With r2SCAN + T-matrix and Boltzmann transport, we obtain for Pb_Ga in indium gallium zinc oxide (ZnInGaO₄) in R3m, no. 160 (orientationally averaged, ordered configuration, 1×10²⁰ cm⁻³ defects in the +1 charge state, without scattering by free carriers) (remark: this method missed its lab check on dopants that give free carriers; the defect's scattering is probably a little low; the real, disordered material conducts heat much less well) a κ_L (300 K, boundary MFP 20 nm) of 4.80 W m⁻¹ K⁻¹, a κ_L (300 K, boundary MFP 100 nm) of 7.78 W m⁻¹ K⁻¹ and a κ_L (300 K, boundary MFP 1000 nm) of 12.5 W m⁻¹ K⁻¹.

Calculations on W_Ge in zinc-blende Ge₀.₅Si₀.₅ (ordered host, defect in charge state -2, excluding free-carrier scattering) with HSE06 (partly with r2SCAN force constants) + T-matrix and Boltzmann transport (remark: the same calculation in r2SCAN missed its lab check on dopants that give free carriers; from a small supercell, whose images affect the defect strongly; the real, disordered material conducts heat much less well) yield a κ_lat(300 K) at a defect concentration of 1×10¹⁷ cm⁻³ of 132 W m⁻¹ K⁻¹, a κ_ph (T = 300 K, n_def = 1 × 10¹⁸ cm⁻³) of 125 W m⁻¹ K⁻¹, a lattice thermal conductivity at 300 K for a defect concentration of 1 × 10¹⁹ cm⁻³ of 92.9 W m⁻¹ K⁻¹, a κ_ph (T = 300 K, N_def = 1 × 10²⁰ cm⁻³) of 43.8 W m⁻¹ K⁻¹ and a κ_L at 300 K with 1 × 10²¹ defects/cm³ of 14.9 W m⁻¹ K⁻¹.

With PBEsol (partly with r2SCAN force constants) + T-matrix and Boltzmann transport, we obtain for Bᵢ in wurtzite gallium nitride in P6₃mc, no. 186 (charge state +1, free-carrier scattering neglected, defect concentration 1 × 10²⁰ cm⁻³, directionally averaged) (remark: the same calculation in r2SCAN missed its lab check on dopants that give free carriers; the defect's scattering is probably a little low) a lattice thermal conductivity at 300 K with defect scattering from force-constant changes only (defect mass neglected) of 116 W m⁻¹ K⁻¹.

With PBEsol (partly with r2SCAN force constants) + T-matrix and Boltzmann transport, we obtain for Rh_Si in β-silicon nitride (charge state +1, free-carrier scattering neglected, defect concentration 1 × 10²⁰ cm⁻³, directionally averaged) (remark: the same calculation in r2SCAN missed its lab check on dopants that give free carriers; the defect's scattering is probably a little low; may not be converged in the phonon mesh; this method makes the pure crystal's conductivity far too high) a lattice thermal conductivity at 300 K with defect scattering from force-constant changes only of 69.9 W m⁻¹ K⁻¹.

Calculations on Niᵢ in cubic indium(III) oxide (charge state +2, 2 unpaired electrons, free-carrier scattering neglected, defect concentration 1 × 10²⁰ cm⁻³) with r2SCAN + T-matrix and Boltzmann transport (remark: this method missed its lab check on dopants that give free carriers; the defect's scattering is probably a little low; leaves out scattering by the defect's spin or reorientation) yield a lattice thermal conductivity at 300 K with defect scattering from force-constant changes only (defect mass neglected) of 11.7 W m⁻¹ K⁻¹.

Calculations on Cd_Ga in beta-gallium(III) oxide in C2/m, no. 12 (defect density 1e20 cm⁻³, oct. Ga site, defect charge -1, no ph-e scattering, b < c < a setting) with r2SCAN + T-matrix and Boltzmann transport (remark: this method missed its lab check on dopants that give free carriers; the defect's scattering is probably a little low) yield an a-axis phonon thermal conductivity at 300 K of 11.8 W m⁻¹ K⁻¹, a κ_L along b at 300 K of 18.8 W m⁻¹ K⁻¹ and a κ_lat normal to the ab plane at 300 K of 15.1 W m⁻¹ K⁻¹.

Calculations on La_Si in 4H-silicon carbide in P6₃mc, no. 186 (4H polytype, quasi-cubic Si site, q = 0, spin moment 1 μ_B, isotropic average) with HSE06 (partly with r2SCAN force constants) + T-matrix and Boltzmann transport (remark: the same calculation in r2SCAN missed its lab check; leaves out scattering by the defect's spin or reorientation; rough, as it's largely extrapolated to long waves; from a small supercell, whose images affect the defect strongly; the force constants are rough) yield a κ_L at 300 K with 1 × 10²¹ defects/cm³ of 30.5 W m⁻¹ K⁻¹.

With HSE06 (partly with r2SCAN force constants) + T-matrix and Boltzmann transport, we obtain for Sb_Zn in zinc telluride (ZnTe) in F4̄3m, no. 216 (charge state +1, free-carrier scattering neglected, defect concentration 1 × 10²⁰ cm⁻³) (remark: the same calculation in r2SCAN missed its lab check on dopants that give free carriers; from a small supercell, whose images affect the defect strongly) a lattice thermal conductivity κ_L at 300 K in the mass-only approximation for defect scattering of 16.1 W m⁻¹ K⁻¹.

With HSE06 (partly with r2SCAN force constants) + T-matrix and Boltzmann transport, we obtain for W_In in wurtzite indium nitride in P6₃mc, no. 186 (charge state +3, free-carrier scattering neglected, defect concentration 1 × 10²⁰ cm⁻³, directionally averaged) (remark: the same calculation in r2SCAN missed its lab check on dopants that give free carriers; the defect's scattering is probably a little low; from a small supercell, whose images affect the defect strongly) a lattice thermal conductivity at 300 K with defect scattering from force-constant changes only of 57.4 W m⁻¹ K⁻¹.

With r2SCAN + T-matrix and Boltzmann transport, we obtain for interstitial Si in alpha-Al2O3 in R-3c (charge +2, no free-carrier scattering, averaged over directions) (remark: this method missed its lab check on dopants that give free carriers; the defect's scattering is probably a little low) a κ_lat(300 K) at a defect concentration of 1×10¹⁷ cm⁻³ of 39.5 W m⁻¹ K⁻¹, a κ_ph (T = 300 K, n_def = 1 × 10¹⁸ cm⁻³) of 39.2 W m⁻¹ K⁻¹, a lattice thermal conductivity at 300 K for a defect concentration of 1 × 10¹⁹ cm⁻³ of 36.7 W m⁻¹ K⁻¹, a κ_ph (T = 300 K, N_def = 1 × 10²⁰ cm⁻³) of 25.6 W m⁻¹ K⁻¹ and a κ_L at 300 K with 1 × 10²¹ defects/cm³ of 11.8 W m⁻¹ K⁻¹.

Calculations on Moᵢ in c-boron phosphide (1 × 10²⁰ neutral defects per cubic centimeter) with r2SCAN + T-matrix and Boltzmann transport (remark: this method missed its lab check; may not be converged in the phonon mesh; rough, as an atom is too loosely held to be harmonic) yield a κ_L (300 K, boundary MFP 20 nm) of 21.2 W m⁻¹ K⁻¹, a κ_L (300 K, boundary MFP 100 nm) of 36.6 W m⁻¹ K⁻¹ and a κ_L (300 K, boundary MFP 1000 nm) of 47.0 W m⁻¹ K⁻¹.

Calculations on Asᵢ in wurtzite aluminum nitride in P6₃mc, no. 186 (charge q = 0, spin moment 1 μ_B, n_def = 1×10²⁰ cm⁻³, orientationally averaged) with r2SCAN + T-matrix and Boltzmann transport (remark: this method missed its lab check; leaves out scattering by the defect's spin or reorientation) yield a κ_L (300 K, boundary MFP 20 nm) of 24.2 W m⁻¹ K⁻¹, a κ_L (300 K, boundary MFP 100 nm) of 43.5 W m⁻¹ K⁻¹ and a κ_L (300 K, boundary MFP 1000 nm) of 63.0 W m⁻¹ K⁻¹.